Computed values

Within derived from AMSET without the carriers' screening of phonons (r2SCAN's bands fitted to HSE06's, with spin-orbit coupling), and from the phonons' Boltzmann equation (r2SCAN), NaCu3TiSe4 (P-43m) (temperature: 300) is found to have a peak n-type ZT at 300 K with the calculated lattice thermal conductivity of 0.25.